{"compound": "(101)-oriented SnV2 surface", "space_group": "I4/mmm", "system": "film thickness 15.2 Å", "method": "GGA-PBEsol", "calculated electronic band gap [eV]": 0.00}